Calculated properties

Hf1 N3 Ti1 Zr1 [Imm2, orthorhombic], +1.6% isotropic strain within the (001) plane; PET-MAD-S 1.6 (machine-learned potential); energy relative to the unstrained cell: 7.631 meV/atom; mean in-plane stress, positive in tension: 6.710 GPa
Cu3Au-type HfRh$_3$, -2.4% isotropic strain within the (001) plane; r2SCAN+SOC; density of states within about 0.2 eV of the Fermi level: 0.828 states/eV per atom; mean Fermi velocity: 4.531 10⁵ m/s; energy relative to the unstrained cell: 20.84 meV/atom; mean in-plane stress, positive in tension: -9.555 GPa
PtAgCu2 [R3m]; EAM (force field); shear modulus (Hill average): 40.20 GPa; Young's modulus (Hill average): 110.2 GPa; elastic constant C11: 228.4 GPa; elastic constant C12: 124.4 GPa; elastic constant C13: 93.68 GPa; elastic constant C33: 202.1 GPa
Cr2 K1 La1 O6 [P4/mmm, tetragonal]; PET-OMat-S (machine-learned potential); volume: 12 Å³ per atom
Pd2 Sb2 Y1 [P4/nmm, tetragonal]; PBEsol (remark: doubtful: it includes the strain energy of another functional's geometry); formation energy: -0.7 eV per atom
As1 In3 N1 P1 [P3m1, trigonal]; r2SCAN; formation energy: -0.1 eV per atom
beta-tin-type InSb, +1% isotropic strain within the (001) plane; PET-OMAD-S (machine-learned potential); energy relative to the unstrained cell: 1.637 meV/atom; mean in-plane stress, positive in tension: 0.958 GPa
Cd1 S3 Se1 Zn3 [R3m, rhombohedral], under uniaxial strain of -1.5% in the [0001] direction; PBEsol; mean transverse strain: 0.402 %